| formula | symmetry | system | functional | volume [Å3/atom] |
|---|---|---|---|---|
| PdGeSi | P4/nmm | - | MS-B86bl | 17 |
| SrPtF6 | #225 | under biaxial strain of +3% in the (001) plane | PBEsol | 21 |